{"formula": "Ca(VO)2(PO4)2·4H2O", "sg": "P1", "xc": "r²SCAN+U", "electron mass (at 6° from b) [m_e]": 8.4, "electron mass (at 6° from a) [m_e]": 10}
{"formula": "Ni2ScAsO6", "sg": "R3", "xc": "r²SCAN+U", "electron mass (in the ab plane) [m_e]": 2.0, "electron mass (along c) [m_e]": 1.6}
{"formula": "SnTa(PO4)3", "sg": "R3c", "xc": "r²SCAN", "electron mass (in the ab plane) [m_e]": 2.7, "electron mass (along c) [m_e]": 2.5}
{"formula": "Ca4BiO(PO4)3", "sg": "P2_1/m", "xc": "r²SCAN", "electron mass (at 4° from [10−1]) [m_e]": 0.97, "electron mass (along b) [m_e]": 2.2, "electron mass (at 4° from [101]) [m_e]": 5.4}
{"formula": "Cs4Tc6Se13", "sg": "C2/c", "xc": "r²SCAN+rVV10", "electron mass (at 13° from the normal to the ab plane) [m_e]": 43}
{"formula": "Ba3PaV2O9", "sg": "Cm", "xc": "r²SCAN+U", "electron mass (at 16° from the normal to the ab plane) [m_e]": 5.6, "electron mass (along b) [m_e]": 7.4, "electron mass (at 16° from a) [m_e]": 19}
{"formula": "In3PS3", "sg": "Pmn2_1", "xc": "r²SCAN+rVV10", "electron mass (along a) [m_e]": 0.18, "electron mass (along c) [m_e]": 0.19, "electron mass (along b) [m_e]": 0.22}
{"formula": "SrCuZn2F8", "sg": "Cmmm", "xc": "r²SCAN", "electron mass (along a) [m_e]": 31, "electron mass (along c) [m_e]": 35}
{"formula": "CaMnCl4", "sg": "P2/m", "xc": "r²SCAN+U+rVV10", "electron mass (along b) [m_e]": 0.75, "electron mass (along [10−1]) [m_e]": 10}
{"formula": "Na2Mn(SO4)2", "sg": "C2/c", "xc": "r²SCAN+U", "electron mass (at 6° from the normal to the bc plane) [m_e]": 0.54, "electron mass (at 6° from c) [m_e]": 0.60, "electron mass (along b) [m_e]": 0.61}
{"formula": "Li2BaSe2", "sg": "I4/mmm", "xc": "r²SCAN", "electron mass (in the ab plane) [m_e]": 0.39}
{"formula": "CoAsO4", "sg": "Imma", "xc": "r²SCAN+U", "electron mass (along c) [m_e]": 1.2, "electron mass (along a) [m_e]": 1.4, "electron mass (along b) [m_e]": 1.5}
{"formula": "ZnV2O2F8", "sg": "P-1", "xc": "r²SCAN+rVV10", "electron mass (at 8° from b) [m_e]": 7.0, "electron mass (at 11° from the normal to the bc plane) [m_e]": 29}
{"formula": "Na2LiInP2", "sg": "Ibam", "xc": "r²SCAN", "electron mass (along b) [m_e]": 0.49, "electron mass (along a) [m_e]": 0.49, "electron mass (along c) [m_e]": 1.3}
{"formula": "WMo2S6", "sg": "P3m1", "xc": "r²SCAN+rVV10", "electron mass (in the ab plane) [m_e]": 0.53, "electron mass (along c) [m_e]": 4.1}
{"formula": "Ag2TcO2F4", "sg": "C2/m", "xc": "r²SCAN", "electron mass (at 6° from [101]) [m_e]": 0.52, "electron mass (along b) [m_e]": 1.6, "electron mass (along [10−1]) [m_e]": 3.9}
{"formula": "C12H14N10O", "sg": "P-1", "xc": "r²SCAN+rVV10", "electron mass (at 2° from b) [m_e]": 1.7, "electron mass (at 8° from [10−1]) [m_e]": 9.1, "electron mass (at 26° from [111]) [m_e]": 16}
{"formula": "Zn2InO2(PO4)", "sg": "C2/c", "xc": "r²SCAN", "electron mass (at 12° from the normal to the bc plane) [m_e]": 0.34, "electron mass (across that direction) [m_e]": 0.36}
{"formula": "Cs2PrSmS4", "sg": "P2/m", "xc": "r²SCAN+rVV10", "electron mass (along b) [m_e]": 0.46, "electron mass (along a) [m_e]": 0.48, "electron mass (normal to the ab plane) [m_e]": 0.61}
{"formula": "Li4AlOsO6", "sg": "C2", "xc": "r²SCAN", "electron mass (along b) [m_e]": 4.3, "electron mass (at 4° from a) [m_e]": 13, "electron mass (at 4° from the normal to the ab plane) [m_e]": 40}
{"formula": "Ra2ScO3Cl", "sg": "P4/nmm", "xc": "r²SCAN", "electron mass (in the ab plane) [m_e]": 0.54, "electron mass (along c) [m_e]": 1.6}
{"formula": "chalcopyrite NaPN2", "sg": "I-42d", "xc": "r²SCAN", "electron mass (in the ab plane) [m_e]": 1.2, "electron mass (along c) [m_e]": 0.59}
{"formula": "CaBi2F8", "sg": "C2/m", "xc": "r²SCAN", "electron mass (at 3° from the normal to the ab plane) [m_e]": 0.94, "electron mass (along b) [m_e]": 1.3, "electron mass (at 3° from a) [m_e]": 3.2}
{"formula": "K2TlTiCl6", "sg": "P-1", "xc": "r²SCAN+U+rVV10", "electron mass (at 13° from [11−1]) [m_e]": 3.0, "electron mass (at 21° from [1−10]) [m_e]": 8.0, "electron mass (at 20° from c) [m_e]": 8.9}
{"formula": "SbI2F6", "sg": "P-1", "xc": "r²SCAN+rVV10", "electron mass (at 17° from [1−11]) [m_e]": 12, "electron mass (at 20° from [110]) [m_e]": 20, "electron mass (at 11° from [1−1−1]) [m_e]": 32}
{"formula": "CsAlAs2O7", "sg": "P-1", "xc": "r²SCAN", "electron mass (at 9° from [110]) [m_e]": 0.45, "electron mass (at 18° from [011]) [m_e]": 0.49, "electron mass (at 17° from [1−11]) [m_e]": 0.56}
{"formula": "PaIBr3", "sg": "C2/m", "xc": "r²SCAN+rVV10", "electron mass (along b) [m_e]": 4.3}
{"formula": "Li3Ni3FeO8", "sg": "P-1", "xc": "r²SCAN+U", "electron mass (at 11° from b) [m_e]": 1.9, "electron mass (at 12° from the normal to the bc plane) [m_e]": 2.7, "electron mass (at 14° from the normal to the ab plane) [m_e]": 6.4}
{"formula": "CaBi2B4O10", "sg": "P-1", "xc": "r²SCAN", "electron mass (at 26° from [11−1]) [m_e]": 2.4, "electron mass (at 10° from [111]) [m_e]": 4.4, "electron mass (at 26° from [1−10]) [m_e]": 7.1}
{"formula": "RbCuAu2S2", "sg": "C2/m", "xc": "r²SCAN+rVV10", "electron mass (along b) [m_e]": 0.23, "electron mass (at 10° from [101]) [m_e]": 0.44, "electron mass (at 20° from [10−1]) [m_e]": 1.1}
{"formula": "CuSbS2", "sg": "Cc", "xc": "r²SCAN", "electron mass (at 8° from the normal to the ab plane) [m_e]": 0.45, "electron mass (along b) [m_e]": 0.92, "electron mass (at 8° from a) [m_e]": 3.5}
{"formula": "Cs2HfSe3", "sg": "Cmcm", "xc": "r²SCAN+rVV10", "electron mass (along c) [m_e]": 0.23, "electron mass (along a) [m_e]": 2.6, "electron mass (along b) [m_e]": 11}